Calculations on MnCoSi2 (space group P21) with DFT-r2SCAN yield a G-modulus of 114 GPa and an E-modulus of 288 GPa.